Simulation summary

SnGe2 (space group P3m1, no. 156), In atom occupying a Sn lattice site (site 2 of 2), 1 in 8 by PBEsol => electronic density of states near the Fermi level (within about 0.4 eV) 0.134 states/eV per atom
CuAl6 (space group C2/m), neutral Al vacancy (next to 11 Al and 1 Cu), 28-atom cell by LDA => electronic density of states near the Fermi level (within about 0.4 eV) 0.387 states/eV per atom